gaseous OsF4, name: osmium tetrafluoride | ωB97X-D3(BJ) (remark: a ground state's spin is unsure) | r(Os-F) (center to ligand) 1.864 Å | smallest F–Os–F valence angle 90 deg | ∠(F–Os–F)_max 180 deg
gaseous OsF2⁻, quartet, anion of: osmium difluoride | ωB97X-D3(BJ) | r(Os-F) (center to ligand) 1.931 Å | angle between two Os–F bonds 180 deg